First-principles data

Crystal  Space group  System  Theory  Remark  Result
cubic RhAl (rhodium aluminide)  No. 221  Ag diffusing by the vacancy mechanism, substitutional on the Rh site, paired with a Rh vacancy, chemical potentials limited by the elemental phases or spontaneous vacancy formation, competing compounds neglected  optB86b-vdW on r²SCAN geometries  the same calculation in r2SCAN missed its lab check; an upper bound; diffusion in real samples may be far faster  E_a for diffusion, equilibrium c_v, Rh-rich 4.84 eV; E_a for diffusion, equilibrium c_v, Al-rich 3.11 eV
trigonal W₂C (tungsten semicarbide)  No. 162  Be diffusing by the vacancy mechanism, substitutional on the W site, paired with a W vacancy, chemical potentials limited by the elemental phases or spontaneous vacancy formation, competing compounds neglected  optB86b-vdW on r²SCAN geometries  the same calculation in r2SCAN missed its lab check; diffusion in real samples may be far faster  E_a for diffusion, equilibrium c_v, W-rich 4.00 eV; E_a for diffusion, equilibrium c_v, C-rich 3.92 eV
Al3Sc  Pm-3m  Y migration by the vacancy mechanism, starting from Y on Al's site and a vacancy of Al, whose lowest pair has Y moved to Sc's site, rich limits set by the pure elements or spontaneous vacancies, ignoring other compounds  r2SCAN  this method missed its lab check; diffusion in real samples may be far faster  E_a for diffusion, equilibrium c_v, Al-rich 2.50 eV; E_a for diffusion, equilibrium c_v, Sc-rich 1.84 eV
hexagonal V₂AlC (vanadium aluminum carbide)  No. 194  Fe diffusing by the vacancy mechanism, substitutional on the Al site, paired with V_Al  RPBE on r²SCAN geometries  the same calculation in r2SCAN missed its lab check; diffusion in real samples may be far faster  equilibrium-vacancy diffusion activation energy with μ_Al set to bulk Al 3.60 eV
hexagonal WC (tungsten carbide)  No. 187  Be diffusing by the vacancy mechanism, substitutional on the W site, paired with a W vacancy, chemical potentials limited by the elemental phases or spontaneous vacancy formation, competing compounds neglected  RPBE on r²SCAN geometries  the same calculation in r2SCAN missed its lab check; may not be converged with the cell's size; diffusion in real samples may be far faster  E_a for diffusion, equilibrium c_v, W-rich 8.34 eV; E_a for diffusion, equilibrium c_v, C-rich 7.94 eV
Ru2Al3  I4/mmm  Be migration by the vacancy mechanism, on Ru's site, paired with a vacancy of Ru, rich limits set by the pure elements or spontaneous vacancies, ignoring other compounds  optB86b-vdW on r²SCAN geometries  the same calculation in r2SCAN missed its lab check; diffusion in real samples may be far faster  E_a for diffusion, equilibrium c_v, Ru-rich 4.93 eV; E_a for diffusion, equilibrium c_v, Al-rich 3.26 eV
TiAl3  I4/mmm  Ir migration by the vacancy mechanism, starting from Ir on Al's site and a vacancy of Al, whose lowest pair has Ir moved to Ti's site, rich limits set by the pure elements or spontaneous vacancies, ignoring other compounds  RPBE on r²SCAN geometries  the same calculation in r2SCAN missed its lab check; diffusion in real samples may be far faster  E_a for diffusion, equilibrium c_v, Ti-rich 2.79 eV; E_a for diffusion, equilibrium c_v, Al-rich 3.31 eV
tetragonal IrO₂ (iridium dioxide)  No. 136  Bi diffusing by the vacancy mechanism, substitutional on the Ir site, paired with an Ir vacancy, chemical potentials limited by the elemental phases or spontaneous vacancy formation, competing compounds neglected  PBEsol on r²SCAN geometries  the same calculation in r2SCAN missed its lab check; diffusion in real samples may be far faster  E_a for diffusion, equilibrium c_v, Ir-rich 7.18 eV; E_a for diffusion, equilibrium c_v, O-rich 4.52 eV
orthorhombic TiSi (titanium monosilicide)  No. 62  Ag diffusing by the vacancy mechanism, Si-site substitution plus Si vacancy, b < c < a cell convention, element-rich limits at the elemental phases or spontaneous vacancy onset, ignoring other compounds  optB86b-vdW on r²SCAN geometries  the same calculation in r2SCAN missed its lab check; an upper bound; diffusion in real samples may be far faster  E_a for diffusion, equilibrium c_v, Ti-rich 4.05 eV; E_a for diffusion, equilibrium c_v, Si-rich 5.60 eV
tetragonal WSi₂ (tungsten disilicide)  No. 139  Os diffusing by the vacancy mechanism, substitutional on the W site, paired with a W vacancy, chemical potentials limited by the elemental phases or spontaneous vacancy formation, competing compounds neglected  PBEsol on r²SCAN geometries  the same calculation in r2SCAN missed its lab check; may not be converged with the cell's size; an upper bound; diffusion in real samples may be far faster  E_a for diffusion, equilibrium c_v, W-rich 9.71 eV; E_a for diffusion, equilibrium c_v, Si-rich 8.37 eV
hexagonal Ti₅Si₃ (pentatitanium trisilicide)  No. 193  Sb diffusing by the vacancy mechanism, solute Sb substituted for Ti plus an Ti vacancy as the starting pair, whose minimum-energy configuration has Sb on the Si site, rich conditions bounded by the pure elements or by vacancies forming spontaneously, ignoring competing phases  PBEsol on r²SCAN geometries  the same calculation in r2SCAN missed its lab check; an upper bound; diffusion in real samples may be far faster  E_a for diffusion, equilibrium c_v, Ti-rich 4.99 eV; E_a for diffusion, equilibrium c_v, Si-rich 3.65 eV
cubic HfC (hafnium monocarbide)  No. 225  Mg diffusing by the vacancy mechanism, substitutional on the Hf site, paired with a Hf vacancy, chemical potentials limited by the elemental phases or spontaneous vacancy formation, competing compounds neglected  RPBE on r²SCAN geometries  the same calculation in r2SCAN missed its lab check; a lower path may be missing; diffusion in real samples may be far faster  E_a for diffusion, equilibrium c_v, Hf-rich 10.64 eV; E_a for diffusion, equilibrium c_v, C-rich 9.52 eV
cubic TiC (titanium monocarbide)  No. 225  Fe diffusing by the vacancy mechanism, substitutional on the C site, paired with a C vacancy, chemical potentials limited by the elemental phases or spontaneous vacancy formation, competing compounds neglected  RPBE on r²SCAN geometries  the same calculation in r2SCAN missed its lab check; a lower path may be missing; diffusion in real samples may be far faster  E_a for diffusion, equilibrium c_v, Ti-rich 1.68 eV; E_a for diffusion, equilibrium c_v, C-rich 2.18 eV
tetragonal NbAl₃ (niobium trialuminide)  No. 139  Y diffusing by the vacancy mechanism, substitutional on the Al site, paired with an Al vacancy, chemical potentials limited by the elemental phases or spontaneous vacancy formation, competing compounds neglected  PBEsol on r²SCAN geometries  the same calculation in r2SCAN missed its lab check; diffusion in real samples may be far faster  E_a for diffusion, equilibrium c_v, Nb-rich 3.10 eV; E_a for diffusion, equilibrium c_v, Al-rich 3.66 eV
cubic NbC (niobium(IV) carbide)  No. 225  In diffusing by the vacancy mechanism, substitutional on the C site, paired with a C vacancy, chemical potentials limited by the elemental phases or spontaneous vacancy formation, competing compounds neglected  optB86b-vdW on r²SCAN geometries  the same calculation in r2SCAN missed its lab check; diffusion in real samples may be far faster  E_a for diffusion, equilibrium c_v, Nb-rich 2.86 eV; E_a for diffusion, equilibrium c_v, C-rich 2.99 eV
trigonal Al3 Ni2  No. 164  Au diffusing by the vacancy mechanism, substitutional on the Ni site, paired with a Ni vacancy, chemical potentials limited by the elemental phases or spontaneous vacancy formation, competing compounds neglected  r2SCAN  this method missed its lab check; the whole cell distorts, so it may depend on the cell's size; an upper bound; diffusion in real samples may be far faster  E_a for diffusion, equilibrium c_v, Ni-rich 4.89 eV; E_a for diffusion, equilibrium c_v, Al-rich 3.29 eV
cubic Au (gold)  No. 225  Ca diffusing by the vacancy mechanism, substitutional on the Au site, paired with V_Au  optB86b-vdW on r²SCAN geometries  the same calculation in r2SCAN missed its lab check on differences between solutes  intrinsic diffusion activation energy (equilibrium vacancies) 1.02 eV; Q at fixed vacancy concentration 0.40 eV
cubic Ni₃Si (trinickel silicide)  No. 221  Ir diffusing by the vacancy mechanism, substitutional on the Ni site, paired with a Ni vacancy, chemical potentials limited by the elemental phases or spontaneous vacancy formation, competing compounds neglected  PBEsol on r²SCAN geometries  the same calculation in r2SCAN missed its lab check; diffusion in real samples may be far faster  E_a for diffusion, equilibrium c_v, Ni-rich 2.91 eV; E_a for diffusion, equilibrium c_v, Si-rich 2.20 eV
cubic Mo₃Si (trimolybdenum silicide)  No. 223  Be diffusing by the vacancy mechanism, substitutional on the Mo site, paired with a Mo vacancy, chemical potentials limited by the elemental phases or spontaneous vacancy formation, competing compounds neglected  RPBE on r²SCAN geometries  the same calculation in r2SCAN missed its lab check; an upper bound; diffusion in real samples may be far faster  E_a for diffusion, equilibrium c_v, Mo-rich 3.30 eV; E_a for diffusion, equilibrium c_v, Si-rich 2.89 eV
orthorhombic IrSi (iridium monosilicide)  No. 62  Ta diffusing by the vacancy mechanism, at an Ir lattice site with a paired Ir vacancy, cell axes ordered b < a < c, rich limits bounded by the pure elements or by spontaneously forming vacancies, no competing compounds included  PBEsol on r²SCAN geometries  the same calculation in r2SCAN missed its lab check; an upper bound; diffusion in real samples may be far faster  E_a for diffusion, equilibrium c_v, Ir-rich 4.93 eV; E_a for diffusion, equilibrium c_v, Si-rich 3.47 eV
RhSi  Pnma  In migration by the vacancy mechanism, on Si's site, paired with a vacancy of Si, axes b < a < c, rich limits set by the pure elements or spontaneous vacancies, ignoring other compounds  r2SCAN  this method missed its lab check; diffusion in real samples may be far faster  E_a for diffusion, equilibrium c_v, Rh-rich 2.28 eV; E_a for diffusion, equilibrium c_v, Si-rich 3.97 eV
hexagonal NbN (niobium mononitride)  No. 187  Ni diffusing by the vacancy mechanism, substitutional on the N site, paired with a N vacancy, chemical potentials limited by the elemental phases or spontaneous vacancy formation, competing compounds neglected  RPBE on r²SCAN geometries  the same calculation in r2SCAN missed its lab check; diffusion in real samples may be far faster  E_a for diffusion, equilibrium c_v, Nb-rich 3.47 eV; E_a for diffusion, equilibrium c_v, N-rich 5.38 eV
cubic NiAl (nickel monoaluminide)  No. 221  K diffusing by the vacancy mechanism, substitutional on the Al site, paired with an Al vacancy, chemical potentials limited by the elemental phases or spontaneous vacancy formation, competing compounds neglected  PBEsol on r²SCAN geometries  the same calculation in r2SCAN missed its lab check; diffusion in real samples may be far faster  E_a for diffusion, equilibrium c_v, Ni-rich 2.46 eV; E_a for diffusion, equilibrium c_v, Al-rich 3.58 eV
tetragonal Ti₂N (dititanium nitride)  No. 136  Nb diffusing by the vacancy mechanism, substitutional on the Ti site, paired with a Ti vacancy, chemical potentials limited by the elemental phases or spontaneous vacancy formation, competing compounds neglected  r2SCAN  this method missed its lab check; diffusion in real samples may be far faster  E_a for diffusion, equilibrium c_v, Ti-rich 6.56 eV; E_a for diffusion, equilibrium c_v, N-rich 4.36 eV